[HSE03] Th2O2SeS (P4mm): calculated electronic band gap = 1.63 eV
[PBEsol] Ga3Al3NP5 (Cm), neutral Al-on-Ga antisite (next to 2 N and 2 P), 36-atom cell: calculated largest spacing between adjacent energy levels near the Fermi level = 0.330 eV, calculated energy of the lowest unoccupied state relative to the highest occupied state = 0.122 eV